| Formula | Symmetry | Case | Method | Energy relative to the unstrained cell [meV/atom] | Mean in-plane stress, positive in tension [GPa] |
|---|---|---|---|---|---|
| tetragonal CrTa3 | No. 123 | under biaxial strain of +2% in the (100) plane, other dimensions fixed | PET-OMat-S (machine-learned potential) | 17.03 | 7.928 |